First-principles data

We ran r²SCAN+rVV10 with HSE06 band edges on the rhombohedral NiCl2(0001)/trigonal Mg4Ta2O9(0001) interface and found that its Ev(film) - Ev(substrate) is -1.88 eV and its Ec(film) - Ec(substrate) is -3.53 eV.
When CuAu(101) on Si3N4(0001) (α-silicon nitride structure) is calculated with r²SCAN+rVV10, the interfacial separation is 2.11 Å.